First-principles data

Calculations on Ta on Hf's site next to Y on Zr's site in HfZrO4 (Pc) (polar orthorhombic phase, Hf and Zr in alternate (001) planes, charge -1, spin 1/2, about C1 symmetry, nucleus: Ta with 7 O at 1.95 to 2.29 Å, part of the defect and with the most spin) with DD-PBE0 on HSE06 geometries (remark: transition-metal guests' couplings missed their lab check; the orbital term is left out, and may be large; the isotropic part lacks core polarization) yield a dipolar hyperfine coupling constant of ¹⁸¹Ta (T in A∥ = a_iso + 2T) of -72.8 MHz.
With r2SCAN on HSE06 geometries, we obtain for the N–Y complex (N_O–Y_Ge) in α-quartz germanium(IV) oxide (charge +1, spin 1/2, about C1 symmetry, nucleus: N with 1 O at 1.33 Å, 1 Ge at 1.89 Å and 1 Y at 2.37 Å, part of the defect and with the most spin) (remark: a lower, rearranged state exists; the sign means little, as η is near 1) a ¹⁴N quadrupole coupling constant e²qQ/h of -4.46 MHz.
With ωB97X-D3(BJ), we obtain for the gas-phase ligand-exchange TS for SiBr₄ + BCl₃ → SiBr₃Cl + BBrCl₂ (singlet path) a d(Si–Br) of the breaking bond of 2.49 Å, an order of the breaking silicon-bromine bond from Mayer analysis of 0.69, a d(B–Cl) of the breaking bond of 1.95 Å, an order of the breaking boron-chlorine bond from Mayer analysis of 0.82, a Si-Cl distance (forming bond) of 2.32 Å and a Si–Cl Mayer bond order (forming bond) of 0.69.
With ωB97M(2) with measured sublimation enthalpies, we obtain for the reaction 3 WOF4(g) + 3/2 CH3CH(CH3)OH(g) → W(s) + 2 WF6(g) + 9/2 CO(g) + 6 H2(g) (remark: the same calculation in ωB97M-V missed its lab check) a ΔrH(298 K) of 7.95 eV.
Calculations on Zr at the coincidence-site-lattice interface Ru(0001)/bcc Ta(110) (one solute atom per 0.76 nm², matched at 6:5 surface cells, rotated by 19.5°, Ta strained by 0.2% and -1.8%) with PBEsol (remark: not checked against measurements; an idealized interface, with no sites tried inside the Ta) yield a segregation energy at the most stable site, relative to a substitutional site in bulk Ru (negative = favorable segregation) of -0.30 eV.
Calculations on one Y atom on free-standing monolayer 1T-PtS2 with two S vacancies, one in each face and as close as they can be (where it lands) with r2SCAN+rVV10 yield a q_Bader(Y) of 1.92 e, a Hirshfeld moment on Y of 0.01 μB, a total spin magnetic moment of 1 μB, a minimum Y–S separation of 2.59 Å and a minimum Y–Pt separation of 2.62 Å.
Calculations on an O atom (bonded to 2 In and 1 Ga at 1.80 to 2.12 Å) in amorphous InGaZnO_x (In/Ga/Zn molar ratio 10/1/1) (defect-free, quenched sample 6) with r2SCAN with semicore states (remark: such values missed their lab check; a learned potential made the glass) yield a ¹⁷O quadrupolar coupling constant C_Q of 4.86 MHz.
With rev-vdW-DF2, we obtain for an ordered monolayer of the amine C4H11N (R-NH2 → RNH2*, R = butyl) on clean Au(111) (4.58 molecules per nm², 1 per cell) (remark: this kind of calculation missed its lab check; such changes were mostly too negative; without the herringbone reconstruction) a work function shift relative to the uncoated surface of -2.71 eV.